Bi2InO4F [C2/m], (010) surface, 6.8 Å film by r²SCAN+D3(BJ) -> ionization energy 6.17 eV
GdScO3 [P21/m], (010) surface, 7.7 Å film by GGA-PBEsol -> largest spin moment on one atom 6.843 μB
Rb3PoH [R-3m] by HLE16 -> calculated widest gap near the Fermi level 3.178 eV, calculated gap between filled and empty levels 3.178 eV
ScHfBi [P4/nmm] by EV93 -> calculated band gap 0.00 eV
SrRuPF [P4/nmm] by r²SCAN+SOC (remark: doubtful: it includes the strain energy of another functional's geometry) -> formation energy -2.27 eV per atom
AgBSe2 [P-1], two-dimensional (2D) nanosheet, 2 layers by HSE06+D3 -> calculated smallest direct gap 2.312 eV, hole mass (harmonic mean over directions) 1.635 m_e
Ca2RuAg3O6 [C2/m], Hg on the Ag site (3-fold site), 1 in 9 by MACE-MPA-0 (machine-learned potential) (remark: not the ground state) -> substitution energy 0.00 eV
VNbO4 [P2/c] by r2SCAN meta-GGA -> volume 10.9 Å³ per atom
KTbS2 (11-20) [R-3m], 8.0 Å film by GGA-PBEsol (remark: doubtful: the run may have ended in a false, metastable or unconverged electronic or spin state) -> calculated band gap 0.00 eV
Hf3Rh2NiGa2Al [Cm] by SG4 -> density of states within about 0.4 eV of the Fermi level 0.490 states/eV per atom
PbTe2 (100) [Pnnm], 9.2 Å film by rev-vdW-DF2 (remark: doubtful: it includes the strain energy of another functional's geometry) -> surface energy 0.43 J/m²
Pt5AgSi [P4/mmm], Ga on the Si site, 1 in 4 by GGA-PBEsol -> density of states within about 0.4 eV of the Fermi level 0.749 states/eV per atom
Zr3Ge [P1] by r2SCAN meta-GGA -> density of states within about 0.4 eV of the Fermi level 0.914 states/eV per atom
SnSi3S6 [R3] by r²SCAN+rVV10 -> volume 21.5 Å³ per atom
ZrCoPt2 [I4/mmm] by r²SCAN-L (remark: doubtful: it includes the strain energy of another functional's geometry) -> formation energy -0.73 eV per atom
Ti3Ga [Pmmn] by GGA-PBEsol -> formation energy -0.35 eV per atom
elpasolite K2NaCrF6 (110), 8.8 Å film by GGA-PBEsol -> ionization energy 4.45 eV
FeRh2In [Fm-3m], Ag on the Rh site, 1 in 16 by PBEsol+DMFT -> largest lasting moment of a d shell in the paramagnet 3.021 μB, largest instantaneous moment of a d shell 3.135 μB
Pd4Ni2Ge2Si (010) [Amm2], 21.7 Å film by HSE06 hybrid DFT -> density of states within about 0.2 eV of the Fermi level 0.195 states/eV per atom
KAuCl4 (potassium gold(III) chloride) [P21/c], Co on the Au site (site 1 of 2), 1 in 4 by DSH (remark: doubtful) -> calculated widest gap near the Fermi level 3.290 eV
Ba2Au4AgSi3 [C222] by optPBE-vdW -> density of states within about 0.4 eV of the Fermi level 0.406 states/eV per atom
AgIn3As2S2 [P-4m2] by HISS -> calculated widest gap near the Fermi level 1.022 eV, calculated gap between filled and empty levels 1.022 eV
Pt8Si [I4/mmm] by PET-MAD-S 1.6 (machine-learned potential) -> volume 15.0 Å³ per atom
Ti2Nb2CN3 [P4mm], neutral C antisite on the N site (site 3 of 3), 32-atom cell, from the pure elements by GGA-PBEsol -> formation energy 1.12 eV